Relaxed structures from a DFT study of SiHCl2 adsorbed on Ni/Si-terminated NiSi(111) precovered with 8.6 CO per nm²

They can include metastable forms and reference structures, such as a clean host or a free molecule. Learned potentials proposed many of the starting structures, and made any amorphous part.

A slab (C10Cl2HNi42O10Si49), relaxed in rev-vdW-DF2 with the first 51 atoms held:
114
Lattice="12.2077 0 0 -3.6401 9.4845 0 0 0 25" pbc="T T F"
Si 10.925 0.632 6
Si 5.643 3.794 6
Si 0.36 6.955 6
Ni 10.224 2.833 6.214
Ni 4.942 5.995 6.214
Ni -0.341 9.156 6.214
Si 5.426 0.475 6.349
Si 0.144 3.637 6.349
Si 7.069 6.798 6.349
Si 1.746 1.488 6.425
Si 8.671 4.65 6.425
Si 3.389 7.811 6.425
Ni 3.874 2.291 6.56
Ni -1.409 5.453 6.56
Ni 5.516 8.614 6.56
Si 8.455 1.331 6.774
Si 3.172 4.492 6.774
Si -2.11 7.654 6.774
Ni 6.365 2.25 7.511
Ni 1.083 5.412 7.511
Ni 8.008 8.573 7.511
Ni -0.119 1.743 7.78
Ni 6.806 4.905 7.78
Ni 1.523 8.066 7.78
Si 9.998 2.662 8.517
Si 4.716 5.824 8.517
Si -0.567 8.985 8.517
Ni 2.372 1.702 8.731
Ni 9.297 4.863 8.731
Ni 4.015 8.025 8.731
Si 6.102 0.357 8.942
Si 4.499 2.505 8.866
Si 0.82 3.518 8.942
Si -0.783 5.667 8.866
Si 7.745 6.68 8.942
Si 6.142 8.828 8.866
Ni 8.229 1.16 9.077
Ni 2.947 4.321 9.077
Ni -2.336 7.483 9.077
Si 0.603 0.2 9.291
Si 7.528 3.361 9.291
Si 2.246 6.522 9.291
Ni 10.721 1.119 10.028
Ni 5.438 4.28 10.028
Ni 0.156 7.441 10.028
Ni 4.236 0.612 10.296
Ni -1.046 3.773 10.296
Ni 5.879 6.934 10.296
Si 2.147 1.531 11.033
Si 9.072 4.692 11.033
Si 3.789 7.854 11.033
Ni 8.357 6.87 11.202
Ni 6.713 0.567 11.298
Ni 1.379 3.744 11.275
Si 3.54 4.545 11.325
Si 8.873 1.361 11.399
Si 5.217 2.404 11.413
Si -1.711 7.69 11.396
Si -0.141 5.566 11.51
Si 6.884 8.677 11.537
Ni -3.234 9.478 11.525
Ni 7.323 3.17 11.621
Ni 1.988 6.351 11.624
Si -0.335 2.208 11.847
Si 6.618 5.4 11.859
Si 1.263 8.565 11.868
Ni 4.44 6.264 12.55
Ni 3.321 2.626 12.599
Ni 9.772 3.147 12.642
Ni -0.841 9.479 12.599
Ni 4.963 8.897 12.696
Ni -2.012 5.857 12.859
Si 6.594 0.292 13.647
Si 1.136 3.538 13.614
Si 8.147 6.743 13.558
Si 0.766 0.352 13.792
Ni 5.825 2.592 13.819
Si 7.911 3.72 13.842
Si 2.596 6.945 13.843
Si 4.219 4.341 13.851
Ni 0.477 5.77 13.937
Si 9.455 1.257 13.959
Si -1.088 7.576 14.013
Ni -0.585 2.132 14.233
Ni 6.287 5.316 14.236
Ni 7.175 8.859 14.163
Si 3.818 1.262 14.254
Si 5.369 7.422 14.322
Ni 1.011 8.615 14.268
C 2.766 3.294 14.493
Si -1.549 4.329 14.452
C 7.881 0.795 15.076
C -2.061 8.745 15.255
O 3.005 2.236 15.416
C 3.848 7.214 15.52
C 5.768 2.482 15.604
C 0.986 5.564 15.634
C -0.189 2.092 15.98
C 6.174 5.373 16.031
C 7.077 8.794 15.959
C 1.017 8.694 16.07
O 7.83 0.526 16.25
O -2.021 8.985 16.428
Si 10.094 4.548 16.748
O 1.34 5.377 16.714
O 3.582 7.184 16.674
O 5.731 2.421 16.752
O 0.165 2.066 17.071
Cl 9.108 6.312 17.12
O 7.036 8.773 17.106
O 6.027 5.402 17.168
O 0.996 8.78 17.211
Cl 8.938 2.985 17.415
H -0.906 4.571 17.606

A slab (C10Cl2HNi42O10Si49), relaxed in rev-vdW-DF2 with the first 51 atoms held:
114
Lattice="12.2077 0 0 -3.6401 9.4845 0 0 0 25" pbc="T T F"
Si 10.925 0.632 6
Si 5.643 3.794 6
Si 0.36 6.955 6
Ni 10.224 2.833 6.214
Ni 4.942 5.995 6.214
Ni -0.341 9.156 6.214
Si 5.426 0.475 6.349
Si 0.144 3.637 6.349
Si 7.069 6.798 6.349
Si 1.746 1.488 6.425
Si 8.671 4.65 6.425
Si 3.389 7.811 6.425
Ni 3.874 2.291 6.56
Ni -1.409 5.453 6.56
Ni 5.516 8.614 6.56
Si 8.455 1.331 6.774
Si 3.172 4.492 6.774
Si -2.11 7.654 6.774
Ni 6.365 2.25 7.511
Ni 1.083 5.412 7.511
Ni 8.008 8.573 7.511
Ni -0.119 1.743 7.78
Ni 6.806 4.905 7.78
Ni 1.523 8.066 7.78
Si 9.998 2.662 8.517
Si 4.716 5.824 8.517
Si -0.567 8.985 8.517
Ni 2.372 1.702 8.731
Ni 9.297 4.863 8.731
Ni 4.015 8.025 8.731
Si 6.102 0.357 8.942
Si 4.499 2.505 8.866
Si 0.82 3.518 8.942
Si -0.783 5.667 8.866
Si 7.745 6.68 8.942
Si 6.142 8.828 8.866
Ni 8.229 1.16 9.077
Ni 2.947 4.321 9.077
Ni -2.336 7.483 9.077
Si 0.603 0.2 9.291
Si 7.528 3.361 9.291
Si 2.246 6.522 9.291
Ni 10.721 1.119 10.028
Ni 5.438 4.28 10.028
Ni 0.156 7.441 10.028
Ni 4.236 0.612 10.296
Ni -1.046 3.773 10.296
Ni 5.879 6.934 10.296
Si 2.147 1.531 11.033
Si 9.072 4.692 11.033
Si 3.789 7.854 11.033
Ni 1.432 3.701 11.195
Ni 6.686 0.574 11.272
Ni 8.344 6.911 11.258
Si 8.851 1.406 11.363
Si 3.568 4.509 11.38
Si -0.071 5.543 11.428
Si -1.707 7.735 11.355
Si 6.84 8.743 11.42
Si 5.168 2.39 11.507
Ni 0.371 0.036 11.617
Ni 7.287 3.173 11.6
Ni 2.023 6.306 11.595
Si 1.318 8.538 11.838
Si -0.358 2.251 11.894
Si 6.609 5.393 11.854
Ni 4.492 6.289 12.543
Ni 9.694 3.134 12.638
Ni -1.948 5.806 12.629
Ni 4.979 8.991 12.621
Ni -0.841 9.449 12.679
Ni 3.293 2.632 12.831
Si 1.29 3.499 13.527
Si 6.393 0.393 13.627
Si 8.132 6.745 13.599
Si 0.916 0.604 13.819
Si 2.607 6.716 13.836
Ni 7.423 8.961 13.826
Si 7.792 3.618 13.89
Si 4.218 4.4 13.93
Ni 0.504 5.684 13.859
Si -1.033 7.51 13.932
Ni 5.646 2.572 13.979
Si 9.418 1.319 14.192
Ni 6.364 5.418 14.244
Si 5.466 7.553 14.226
Ni 1.08 8.395 14.208
Ni -0.615 2.301 14.312
Si -1.52 4.424 14.298
Si 3.724 1.104 14.446
C 8.002 0.058 14.477
C 9.708 6.493 14.548
C 3.333 5.532 15.272
O 4.619 8.483 15.399
C 8.66 2.584 15.534
O 9.907 5.427 15.465
C 0.458 5.505 15.639
C 7.507 8.763 15.592
C 5.75 2.627 15.76
C 1.532 8.293 15.943
C 6.538 5.521 16.029
C -0.657 2.3 16.107
O 3.398 5.624 16.463
Si 3.135 1.075 16.745
O 8.603 2.814 16.692
O 7.492 8.595 16.731
O 0.472 5.412 16.786
O 5.858 2.682 16.906
O 1.944 8.183 17.008
O -0.778 2.259 17.246
O 6.733 5.64 17.151
Cl -1.733 8.948 17.161
Cl 2.298 2.863 17.31
H 4.3 0.878 17.633

A slab (C10Cl2HNi42O10Si49), relaxed in rev-vdW-DF2 with the first 51 atoms held:
114
Lattice="12.2077 0 0 -3.6401 9.4845 0 0 0 25" pbc="T T F"
Si 10.925 0.632 6
Si 5.643 3.794 6
Si 0.36 6.955 6
Ni 10.224 2.833 6.214
Ni 4.942 5.995 6.214
Ni -0.341 9.156 6.214
Si 5.426 0.475 6.349
Si 0.144 3.637 6.349
Si 7.069 6.798 6.349
Si 1.746 1.488 6.425
Si 8.671 4.65 6.425
Si 3.389 7.811 6.425
Ni 3.874 2.291 6.56
Ni -1.409 5.453 6.56
Ni 5.516 8.614 6.56
Si 8.455 1.331 6.774
Si 3.172 4.492 6.774
Si -2.11 7.654 6.774
Ni 6.365 2.25 7.511
Ni 1.083 5.412 7.511
Ni 8.008 8.573 7.511
Ni -0.119 1.743 7.78
Ni 6.806 4.905 7.78
Ni 1.523 8.066 7.78
Si 9.998 2.662 8.517
Si 4.716 5.824 8.517
Si -0.567 8.985 8.517
Ni 2.372 1.702 8.731
Ni 9.297 4.863 8.731
Ni 4.015 8.025 8.731
Si 6.102 0.357 8.942
Si 4.499 2.505 8.866
Si 0.82 3.518 8.942
Si -0.783 5.667 8.866
Si 7.745 6.68 8.942
Si 6.142 8.828 8.866
Ni 8.229 1.16 9.077
Ni 2.947 4.321 9.077
Ni -2.336 7.483 9.077
Si 0.603 0.2 9.291
Si 7.528 3.361 9.291
Si 2.246 6.522 9.291
Ni 10.721 1.119 10.028
Ni 5.438 4.28 10.028
Ni 0.156 7.441 10.028
Ni 4.236 0.612 10.296
Ni -1.046 3.773 10.296
Ni 5.879 6.934 10.296
Si 2.147 1.531 11.033
Si 9.072 4.692 11.033
Si 3.789 7.854 11.033
Ni 8.366 6.867 11.196
Ni 6.708 0.573 11.264
Ni 1.403 3.749 11.265
Si 3.563 4.59 11.339
Si 8.857 1.351 11.368
Si 5.209 2.419 11.405
Si -1.712 7.689 11.39
Si -0.138 5.554 11.497
Si 6.838 8.687 11.482
Ni 7.316 3.19 11.629
Ni 1.984 6.339 11.591
Ni -3.268 9.472 11.591
Si -0.3 2.225 11.836
Si 1.306 8.555 11.85
Si 6.579 5.42 11.883
Ni 3.334 2.674 12.619
Ni 9.776 3.107 12.581
Ni 4.429 6.327 12.614
Ni -0.796 9.481 12.57
Ni 4.963 8.89 12.744
Ni -2 5.813 12.849
Si 8.175 6.653 13.539
Si 6.493 0.42 13.575
Si 1.174 3.535 13.638
Si 0.915 0.389 13.842
Ni 5.838 2.641 13.788
Si 7.916 3.765 13.838
Si 9.592 1.213 13.86
Si 4.22 4.394 13.911
Ni 0.413 5.724 13.907
Si 2.511 6.737 13.877
Si -1.047 7.562 13.941
Ni 7.397 8.83 13.892
Si 3.846 1.25 14.235
Ni -0.542 2.131 14.224
Ni 1.081 8.582 14.235
Ni 6.293 5.387 14.262
C 2.794 3.293 14.533
Si 10.441 4.256 14.469
C 8.079 0.374 14.552
Si 5.092 7.577 14.641
C -1.981 8.682 15.267
O 3.064 2.211 15.424
C 5.92 2.378 15.552
C 3.624 6.679 15.634
O 4.613 8.976 15.607
C 0.635 5.571 15.668
C 7.295 8.609 15.669
C -0.123 1.999 15.964
C 1.165 8.639 16.03
C 6.229 5.357 16.061
O -1.926 8.775 16.458
O 5.911 2.172 16.684
O 3.396 6.336 16.744
Si 9.998 4.255 16.79
O 0.84 5.465 16.795
O 7.377 8.536 16.817
O 0.267 1.855 17.033
O 6.104 5.267 17.198
O 1.275 8.696 17.169
Cl 8.843 2.618 17.282
Cl 9.154 6.031 17.371
H -0.991 4.102 17.611

A slab (C10Cl2HNi42O10Si49), relaxed in rev-vdW-DF2 with the first 51 atoms held:
114
Lattice="12.2077 0 0 -3.6401 9.4845 0 0 0 25" pbc="T T F"
Si 10.925 0.632 6
Si 5.643 3.794 6
Si 0.36 6.955 6
Ni 10.224 2.833 6.214
Ni 4.942 5.995 6.214
Ni -0.341 9.156 6.214
Si 5.426 0.475 6.349
Si 0.144 3.637 6.349
Si 7.069 6.798 6.349
Si 1.746 1.488 6.425
Si 8.671 4.65 6.425
Si 3.389 7.811 6.425
Ni 3.874 2.291 6.56
Ni -1.409 5.453 6.56
Ni 5.516 8.614 6.56
Si 8.455 1.331 6.774
Si 3.172 4.492 6.774
Si -2.11 7.654 6.774
Ni 6.365 2.25 7.511
Ni 1.083 5.412 7.511
Ni 8.008 8.573 7.511
Ni -0.119 1.743 7.78
Ni 6.806 4.905 7.78
Ni 1.523 8.066 7.78
Si 9.998 2.662 8.517
Si 4.716 5.824 8.517
Si -0.567 8.985 8.517
Ni 2.372 1.702 8.731
Ni 9.297 4.863 8.731
Ni 4.015 8.025 8.731
Si 6.102 0.357 8.942
Si 4.499 2.505 8.866
Si 0.82 3.518 8.942
Si -0.783 5.667 8.866
Si 7.745 6.68 8.942
Si 6.142 8.828 8.866
Ni 8.229 1.16 9.077
Ni 2.947 4.321 9.077
Ni -2.336 7.483 9.077
Si 0.603 0.2 9.291
Si 7.528 3.361 9.291
Si 2.246 6.522 9.291
Ni 10.721 1.119 10.028
Ni 5.438 4.28 10.028
Ni 0.156 7.441 10.028
Ni 4.236 0.612 10.296
Ni -1.046 3.773 10.296
Ni 5.879 6.934 10.296
Si 2.147 1.531 11.033
Si 9.072 4.692 11.033
Si 3.789 7.854 11.033
Ni 6.698 0.552 11.199
Ni 1.429 3.71 11.212
Ni 8.344 6.876 11.171
Si 8.832 1.371 11.357
Si 3.561 4.595 11.373
Si -1.733 7.631 11.364
Si 5.199 2.36 11.545
Ni 7.303 3.179 11.492
Si -0.06 5.504 11.62
Ni 2.03 6.374 11.579
Si 6.784 8.685 11.562
Ni -3.282 9.47 11.6
Si -0.347 2.214 11.848
Si 6.576 5.398 11.881
Si 1.309 8.583 11.909
Ni 9.713 3.135 12.541
Ni -0.864 9.391 12.518
Ni 4.422 6.345 12.62
Ni 3.274 2.737 12.744
Ni -2.021 5.802 12.804
Ni 4.854 9.059 12.834
Si 6.515 0.486 13.549
Si 8.153 6.716 13.482
Si 1.186 3.465 13.551
Si 7.028 3.398 13.738
Si 0.829 0.201 13.942
Si 2.236 6.755 13.889
Si -0.912 7.486 13.896
Si 9.421 1.294 13.957
Si 4.24 4.401 13.954
Ni 7.18 8.858 14.027
Ni -0.573 2.03 14.16
Ni 6.266 5.52 14.21
Si 10.533 4.188 14.338
Ni 0.172 5.495 14.253
Ni 1 8.827 14.287
Si 3.127 1.238 14.361
Ni 5.196 2.236 14.412
C 8.667 2.933 14.486
Si 5.139 7.555 14.491
C 3.018 5.286 15.202
C -2.063 8.298 15.252
O 9.304 3.752 15.439
C 7.277 8.735 15.812
C -0.613 2.225 15.942
C 6.823 5.387 15.891
C 2.431 1.634 16.023
C 0.088 5.614 16.037
C 0.84 8.808 16.074
C 5.305 2.501 16.179
O 2.908 5.151 16.387
O -2.185 8.079 16.421
Si 4.239 8.019 16.66
H 2.809 7.685 16.755
Cl 8.032 0.596 16.945
O 7.276 5.252 16.937
O 7.456 8.716 16.947
O 2.153 1.691 17.141
O -0.647 2.318 17.087
O 0.01 5.63 17.183
O 0.668 8.86 17.209
O 5.381 2.671 17.313
Cl 5.096 7.088 18.276

A slab (C10Ni42O10Si48), relaxed in rev-vdW-DF2 with the first 51 atoms held:
110
Lattice="12.2077 0 0 -3.6401 9.4845 0 0 0 25" pbc="T T F"
Si 10.925 0.632 6
Si 5.643 3.794 6
Si 0.36 6.955 6
Ni 10.224 2.833 6.214
Ni 4.942 5.995 6.214
Ni -0.341 9.156 6.214
Si 5.426 0.475 6.349
Si 0.144 3.637 6.349
Si 7.069 6.798 6.349
Si 1.746 1.488 6.425
Si 8.671 4.65 6.425
Si 3.389 7.811 6.425
Ni 3.874 2.291 6.56
Ni -1.409 5.453 6.56
Ni 5.516 8.614 6.56
Si 8.455 1.331 6.774
Si 3.172 4.492 6.774
Si -2.11 7.654 6.774
Ni 6.365 2.25 7.511
Ni 1.083 5.412 7.511
Ni 8.008 8.573 7.511
Ni -0.119 1.743 7.78
Ni 6.806 4.905 7.78
Ni 1.523 8.066 7.78
Si 9.998 2.662 8.517
Si 4.716 5.824 8.517
Si -0.567 8.985 8.517
Ni 2.372 1.702 8.731
Ni 9.297 4.863 8.731
Ni 4.015 8.025 8.731
Si 6.102 0.357 8.942
Si 4.499 2.505 8.866
Si 0.82 3.518 8.942
Si -0.783 5.667 8.866
Si 7.745 6.68 8.942
Si 6.142 8.828 8.866
Ni 8.229 1.16 9.077
Ni 2.947 4.321 9.077
Ni -2.336 7.483 9.077
Si 0.603 0.2 9.291
Si 7.528 3.361 9.291
Si 2.246 6.522 9.291
Ni 10.721 1.119 10.028
Ni 5.438 4.28 10.028
Ni 0.156 7.441 10.028
Ni 4.236 0.612 10.296
Ni -1.046 3.773 10.296
Ni 5.879 6.934 10.296
Si 2.147 1.531 11.033
Si 9.072 4.692 11.033
Si 3.789 7.854 11.033
Ni 8.369 6.878 11.174
Ni 6.713 0.575 11.314
Ni 1.399 3.748 11.272
Si 3.551 4.546 11.331
Si 8.863 1.37 11.371
Si 5.211 2.404 11.412
Si -1.713 7.679 11.404
Si -0.122 5.552 11.522
Si 6.88 8.683 11.493
Ni 0.396 0.001 11.582
Ni 7.313 3.172 11.613
Ni 2.006 6.355 11.617
Si 6.623 5.403 11.838
Si -0.308 2.229 11.853
Si 1.285 8.568 11.869
Ni 9.82 3.142 12.547
Ni 3.327 2.634 12.614
Ni 4.452 6.266 12.557
Ni -0.824 9.477 12.597
Ni 4.971 8.899 12.677
Ni -1.977 5.785 12.861
Si 8.183 6.698 13.496
Si 6.647 0.284 13.7
Si 1.148 3.557 13.653
Ni 5.845 2.593 13.815
Si 7.929 3.702 13.838
Si 0.865 0.382 13.885
Si 9.518 1.264 13.859
Si 4.233 4.348 13.873
Ni 0.579 5.823 13.875
Si 2.635 6.926 13.867
Si -1.04 7.53 13.945
Ni 7.264 8.863 14.042
Ni -0.584 2.145 14.214
Ni 6.304 5.33 14.199
Si 3.839 1.249 14.255
Si 5.399 7.446 14.305
Ni 1.041 8.599 14.266
C 2.786 3.291 14.514
Si 10.118 4.289 14.664
C 7.991 0.895 15.068
C -2.069 8.558 15.265
O 3.037 2.225 15.426
C 3.9 7.237 15.535
C 5.806 2.521 15.603
C 0.69 5.518 15.629
C 7.172 8.742 15.839
C -0.429 2.249 15.999
C 6.501 5.422 15.982
C 1.026 8.678 16.068
O 8.028 0.744 16.263
O -2.122 8.561 16.46
O 3.638 7.204 16.69
O 5.804 2.493 16.752
O 0.841 5.341 16.756
O 7.159 8.666 16.984
O -0.244 2.289 17.13
O 6.682 5.501 17.111
O 1.003 8.768 17.209
